Simulation summary

Task: estimate the r2SCAN result for Tm2CoGe2 in C2/m.
Answer: electron occupation of the 4p subshell per germanium atom 3.0 and mean energy of the filled germanium 4p states measured from the Fermi level -2.99 eV

Task: estimate the r2SCAN result for HfAg3Zn12 in P4/mmm.
Answer: N(EF) including spin-orbit coupling 0.23 per eV per atom

Task: estimate the r2SCAN+rVV10 result for (NH4)2PO3F in Pna21.
Answer: electron occupation of the 2p subshell per oxygen atom 5.0, centroid of the occupied O 2p PDOS (E_VBM = 0) -2.07 eV, electron occupation of the 2p subshell per fluorine atom 5.6 and centroid of the occupied F 2p PDOS (E_VBM = 0) -4.91 eV

Q: What does r2SCAN+rVV10 give for Ag2ZnBr2Cl2 in Pmn2_1?
A: The electron occupation of the 4d subshell per silver atom is 9.9, the centroid of the occupied Ag 4d PDOS (E_VBM = 0) is -1.89 eV, the electron occupation of the 3d subshell per zinc atom is 10, the centroid of the occupied Zn 3d PDOS (E_VBM = 0) is -5.92 eV, the electron occupation of the 4p subshell per bromine atom is 5.6 and the centroid of the occupied Br 4p PDOS (E_VBM = 0) is -2.20 eV.

Q: What does r2SCAN give for RaGa2SiS6 in P1?
A: The valence-band separation Ev1 − Ev2 is 0.13 eV.

Q: What does r2SCAN give for FeCu4Zn5 in P4/mmm?
A: The abs. cross section per particle volume (small sphere in water, 400–700 nm) is 22 μm²/μm³ and the abs. cross section per particle volume (small sphere in water, 700–1350 nm) is 2.7 μm²/μm³.

Q: What does r2SCAN give for NiRu2Rh2 in C2/c?
A: The shortest Ni–Rh bond length is 2.61 Å and the shortest Ru–Rh bond length is 2.61 Å.

Task: estimate the r2SCAN+rVV10 result for Cs2NaBP2 in C2/m.
Answer: Vzz at the Na nucleus 0.73 ×10²¹ V/m², EFG asymmetry (Na) 0.47, Na NQCC (absolute value) 1.83 MHz and position of the highest-frequency peak in the sodium NQR spectrum 0.946 MHz

Q: What does r2SCAN give for potarite (PdHg) in P4/mmm?
A: The lightness in the CIE L*a*b* color space is 76, the a* is -1, the b* is 0.00 and the CIE 1976 a,b chroma is 1.

Q: What does r2SCAN give for TaRuAu in I4mm?
A: The reflectivity for light of wavelength 450 nm is 57 %, the reflectivity for light of wavelength 550 nm is 58 %, the reflectivity for light of wavelength 633 nm is 54 % and the reflectivity for light of wavelength 650 nm is 53 %.

Task: estimate the r2SCAN result for Ta5Nb4Ru in P4/mmm.
Answer: shortest Ta–Ru bond length 2.78 Å and shortest Ta–Nb bond length 2.83 Å

Task: estimate the r2SCAN result for Ba2Al3 in C2/c.
Answer: Bader partial charge averaged over Ba sites 1.07 e and Bader partial charge averaged over Al sites -0.71 e